Calculated properties

compound & symmetry & theory & remark & energy of mixing ΔE_mix (reference states: Fr5HBr4 and Cs5HBr4, both in space group I4/m) [meV per atom] \\
\hline
Fr2Cs3HBr4 & Cm, #8 & DFT-r2SCAN & doubtful: the cell and its end members may not have kept one structure & 0.920 \\
FrCs4HBr4 & I4/m & DFT-HSE06 & doubtful: it includes the strain energy of another functional's geometry & 0.591 \\
Fr3Cs2HBr4 & C2/m, #12 & AM05 & doubtful: it includes the strain energy of another functional's geometry & 0.561 \\